When trigonal TlCdPCl6 in #149 is calculated with PBEsol (remark: doubtful), the average electron effective mass is 1.66 m_0. We ran PBEsol on rhombohedral ZrSi5C6 in #146 (remark: without LO-TO splitting) and found that its ω_max(Γ) is 889 cm^-1. When trigonal KPS2 in #164 is calculated with LDA, the V/N is 20.0 Å^3/atom. When trigonal ordered Sc0.25Ga0.25Al0.5N in #156 is calculated with PET-OMat-S (machine-learned potential), the formation energy from the elements is -1.22 eV per atom.